DFT results

With DFT (r2SCAN), we obtain for La2AuGa7 (P4mm) an absorption of a small sphere in water (400 to 700 nm) of 12 μm²/μm³ and an absorption of a small sphere in water (700 to 1350 nm) of 4.0 μm²/μm³.
With r2SCAN+rVV10, we obtain for LaAuTe (P4/nmm) an absorption of a small sphere in water (400 to 700 nm) of 14 μm²/μm³ and an absorption of a small sphere in water (700 to 1350 nm) of 2.2 μm²/μm³.
Calculations on La5Rh2Pd2 (Cmce) with DFT (r2SCAN) yield an absorption of a small sphere in water (400 to 700 nm) of 16 μm²/μm³ and an absorption of a small sphere in water (700 to 1350 nm) of 4.8 μm²/μm³.
With DFT (r2SCAN), we obtain for Ca2IrPd3Si4 (P-4m2, #115) an absorption of a small sphere in water (400 to 700 nm) of 27 μm²/μm³ and an absorption of a small sphere in water (700 to 1350 nm) of 4.9 μm²/μm³.
Calculations on RhCu4Zn (C2/m, #12) with DFT (r2SCAN) yield an absorption of a small sphere in water (400 to 700 nm) of 15 μm²/μm³ and an absorption of a small sphere in water (700 to 1350 nm) of 4.6 μm²/μm³.
Calculations on Ba2RhN2 (I4/mmm, #139) with DFT (r2SCAN) yield an absorption of a small sphere in water (400 to 700 nm) of 10 μm²/μm³ and an absorption of a small sphere in water (700 to 1350 nm) of 4.0 μm²/μm³.
Calculations on MgCo6P4 (P-6m2, #187) with DFT (r2SCAN) yield an absorption of a small sphere in water (400 to 700 nm) of 14 μm²/μm³ and an absorption of a small sphere in water (700 to 1350 nm) of 4.7 μm²/μm³.
Calculations on HfNb2Ir (F-43m) with DFT (r2SCAN) yield an absorption of a small sphere in water (400 to 700 nm) of 11 μm²/μm³ and an absorption of a small sphere in water (700 to 1350 nm) of 3.1 μm²/μm³.
Calculations on LaRuSiN (P4/nmm, #129) with DFT (r2SCAN) yield an absorption of a small sphere in water (400 to 700 nm) of 13 μm²/μm³ and an absorption of a small sphere in water (700 to 1350 nm) of 12 μm²/μm³.
With DFT (r2SCAN), we obtain for BaMgAu4Ga2 (R-3m, #166) an absorption of a small sphere in water (400 to 700 nm) of 17 μm²/μm³ and an absorption of a small sphere in water (700 to 1350 nm) of 3.0 μm²/μm³.
Calculations on CoBe2 (Cmcm, #63) with DFT (r2SCAN) yield an absorption of a small sphere in water (400 to 700 nm) of 14 μm²/μm³ and an absorption of a small sphere in water (700 to 1350 nm) of 6.4 μm²/μm³.
With DFT (r2SCAN), we obtain for GdAl2Si2 (P-3m1, #164) an absorption of a small sphere in water (400 to 700 nm) of 12 μm²/μm³ and an absorption of a small sphere in water (700 to 1350 nm) of 6.7 μm²/μm³.